| Formula | Space group | System | Theory | Remark | Result | experiment |
|---|---|---|---|---|---|---|
| Ni2In-type calcium hydride | - | relaxed from Cmcm | HSE12 | - | calculated lowest direct bandgap 3.821 eV | - |
| Ga3P2As | P63mc, no. 186 | - | LDA | - | formation energy from the elements -0.4 eV per atom | - |
| CuAgMnSnSe4 | I-4, no. 82 | - | PET-OMat-S (machine-learned potential) | - | modulus of rigidity (Hill average) 15.72 GPa; Young's modulus E in the Hill approximation 42.68 GPa; c11 62.60 GPa; c12 46.15 GPa; c13 42.36 GPa; c33 61.79 GPa | - |
| RuRhZnSn | F-43m | - | GGA-PBEsol | - | min. optical phonon freq. at Γ (imag. as negative) 171.4 1/cm | - |
| NaAg3ZrSe4 | P-43m | - | HLE16 | - | average high-frequency dielectric constant 4.103; n_avg (long-wavelength limit, mean over directions) 2.026; birefringence n∥ − n⊥ relative to the optic axis 0.000 | - |
| chalcopyrite silver indium telluride | - | at p = 2 GPa | r²SCAN | - | min. optical phonon freq. at Γ (imag. as negative) 22.52 1/cm | - |
| Hf2TiN2 | R-3m, no. 166 | strained +3.38% in shear between [0001] and [1-100] | LDA | doubtful: the average over energy may be far from the value at the Fermi level itself, and can even change the other way | density of electronic states g(E) within roughly 0.2 eV on either side of the Fermi level 0.507 states/eV per atom | - |
| ordered Sn1.25Si0.75Pb | P3m1, no. 156 | - | PET-MAD-S 1.6 (machine-learned potential) | - | formation energy from the elements 0.3 eV per atom | - |
| ZrNbSe4 | P2/m | - | rVV10 | - | B0 40 GPa | - |
| ordered Ag2Te0.5Se0.5 | P21, no. 4 | - | r²SCAN | - | mass per unit volume 8.120 g/cm3; average nearest-neighbor distance 2.711 Å; unit-cell parameter a 7.184 Å; lattice parameter b 4.542 Å; cell parameter along the c axis 7.997 Å; β angle of the conventional unit cell 90.51 degrees | - |
| Sc5In3N8 | R-3m | - | GGA-PBEsol | - | ΘD (elastic) 651.0 K | - |
| CuGaW2O6 | R3 | -0.8% biaxial strain in the (0001) plane | r²SCAN | - | mean atomic volume 10 A^3/atom | - |
| NaBaP | P4/nmm, no. 129 | - | r²SCAN | - | calculated E_gap 0.8 eV | - |
| Zr4ZnSnC2 | P-6m2, no. 187 | - | HSE06 | - | density of electronic states g(E) within roughly 0.2 eV on either side of the Fermi level 0.375 states/eV per atom | - |
| TiIr4Al5 | P4/mmm, no. 123 | - | HSE06 | - | mean atomic volume 14 A^3/atom | - |
| ordered MgSe0.5Te0.5 | R3m, no. 160 | - | r2SCAN0 | - | calculated E_gap 3.6 eV | - |
| Mg3VRh4 | P4/mmm | - | MS1 | - | mean atomic volume 14 A^3/atom | - |
| Cs2PbSe2O8 | R-3m, no. 166 | lattice fixed to that of Rb2PbSe2O8 | EV93 | - | average high-frequency dielectric constant 3.286; n_avg (long-wavelength limit, mean over directions) 1.813; birefringence n∥ − n⊥ relative to the optic axis -0.056 | - |
| Hf2TaWC4 | I4/mmm | - | r²SCAN | - | density of electronic states g(E) within roughly 0.2 eV on either side of the Fermi level 0.265 states/eV per atom | - |
| InAl2NAs2 | Cm | - | HISS | doubtful | calculated E_gap 0.3 eV | - |
| Ag2ScBO4 | I-4, no. 82 | - | SevenNet-0 (machine-learned potential) | - | mean atomic volume 13 A^3/atom | - |
| VRu2Ga | Fm-3m | - | r2SCAN+SOC | - | calculated E_gap 0.0 eV | - |
| LaPdBi | F-43m, no. 216 | - | r²SCAN | - | B0 77 GPa | - |
| In3Ga3S3TeSe2 | P31m | - | SCAN | doubtful: it includes the strain energy of another functional's geometry | excess enthalpy over a mechanical mixture of P3m1 InGaSSe and P3m1 InGaSTe -1.646 meV/atom | - |
| half-Heusler ZrIrSb | - | - | PET-OMAD-S (machine-learned potential) | - | B0 172 GPa | - |
| Hf3ZrTi2Au3Cu3 | Cmm2, no. 35 | - | HSE06 | - | density of electronic states g(E) within roughly 0.4 eV on either side of the Fermi level 0.424 states/eV per atom; excess enthalpy over a mechanical mixture of P4mm HfTiAuCu and P4mm HfZrAuCu 9.243 meV/atom | - |
| PdAu2InSb | P3m1 | on the lattice of PdNi2InSb | GGA-PBEsol | - | min. optical phonon freq. at Γ (imag. as negative) 100.1 1/cm | - |
| Cd3Zn2S4Se | R3m | -1.5% uniaxial strain along [11-20] | MACE-MPA-0 (machine-learned potential) | - | E_strain 0.884 meV/atom; applied uniaxial stress (σ > 0 for tension) -0.778 GPa | - |
| Ta2AlC | R3m | on the lattice of V2AlC | r²SCAN | - | ab-plane electron-phonon resistivity at 300 K 5.639 μΩ cm; phonon-limited electrical resistivity ρc at 300 K 29.26 μΩ cm; electron-phonon interaction constant lambda 0.238; electronic mean free path ℓ at 300 K 17.58 nm | unstrained Ta2AlC (P63/mmc): resistivity = 23 μΩ cm (273 K), resistivity = 25.6 μΩ cm (ceramic) |
| Pd3Cu | I4/mmm, no. 139 | - | PET-OMat-S (machine-learned potential) | - | mean atomic volume 15 A^3/atom | - |
| Ti2RuAl5 | Cmmm, no. 65 | - | r²SCAN | - | formation energy from the elements -0.5 eV per atom | - |
| RbKHgP | P63mc, no. 186 | - | GGA-PBEsol | - | mass per unit volume 4.879 g/cm3; average nearest-neighbor distance 3.169 Å; unit-cell parameter a 5.107 Å; cell parameter along the c axis 10.73 Å; average distance from the Hg site to its 3 nearest neighbors 2.958 Å | - |